First-principles data

Fe2CoNi [Pmmm], +2% biaxial strain in the (001) plane by PBEsol -> DOS within ~0.2 eV of E_F 1.340 states/eV per atom, average Fermi velocity 2.483 10⁵ m/s, electron spin polarization in an energy window around E_F 8.45 %, maximum spin magnetic moment on a single atom 2.180 μB